Simulation summary

- luzonite-type Ga$_3$InN$_4$: GFN1-xTB (tight binding) alloy formation enthalpy from the F-43m parent compounds GaN and InN -50.90 meV atom⁻¹
- cubic In$_3$GaN$_4$ (indium gallium nitride) in P-43m, No. 215: GFN1-xTB (tight binding) alloy formation enthalpy from the F-43m parent compounds GaN and InN -39.69 meV atom⁻¹